First-principles data

Compound	Symmetry	System	Theory	Magnetic moment per atom [Bohr magnetons per atom]
CrNbN₂	R3̄m, No. 166	at 20 GPa	DFT (PBEsol)	0.42
Nb₃MoO₈	Cmmm, No. 65	-	DFT (PBEsol)	0.10
CoAl	R3̄m, No. 166	-	WC	0.35
Fe₂Pt₂PdNi₃	Pmm2, No. 25	-	DFT (PBEsol)	1.16